Calculated properties

DFT (r2SCAN) run on Sr2GeAsN in P21/m, #11, T = 300 K finished: cubic-to-harmonic force ratio in percent at classical thermal displacements = 18, 100 × τ_4ph⁻¹/τ_total⁻¹ for heat-carrying modes = 11, wave-like tunneling share of κ_L in percent = 6
r²SCAN+rVV10 run on Cd2BaP2 in P-3m1, #164, T = 300 K finished: lattice thermal conductivity (κ_l) along [100] = 6.0 W/m·K, b-direction phonon thermal conductivity k_ph = 6.0 W/m·K, lattice part of the thermal conductivity along c = 4.7 W/m·K
r²SCAN+U run on Ni2Rb2TeO6 in C2/m, #12, T = 600 K finished: phonon frequency at 50% of cumulative κ_lat (grain size 100 nm) = 94 cm⁻¹, phonon frequency at 90% of cumulative κ_lat (grain size 100 nm) = 246 cm⁻¹
DFT (r2SCAN) run on Cu3CdTi4O12 in Im-3 finished: Cu-projected mean phonon frequency = 209 cm⁻¹, Cd-projected mean phonon frequency = 87 cm⁻¹, Ti-projected mean phonon frequency = 272 cm⁻¹, O-projected mean phonon frequency = 425 cm⁻¹